r2SCAN run on monoclinic Ir7NiGe4 [C2/m, monoclinic] finished: average distance from Ge to its 9 nearest neighbors = 2.612 angstrom